First-principles data

HfO2 in Pca21, Ti on Hf's site, net spin 2 μB at charge +2 and 1 μB at charge +1
functional: HSE06 + one-dimensional multiphonon theory
remark: the same atoms are lower as another defect; such values missed their lab check badly, and real capture can be far faster
σp (direct multiphonon, 300 K, q = +1): 4.5e-18 cm²
σp (direct multiphonon, 150 K, q = +1): 1.3e-19 cm²
σp (direct multiphonon, 450 K, q = +1): 2.3e-17 cm²
hole trapping coefficient at room temperature via direct multiphonon emission, trap charge state +1 prior to capture: 2.8e-11 cm³/s
Ea(σp) near 300 K, q = +1 before capture: 0.12 eV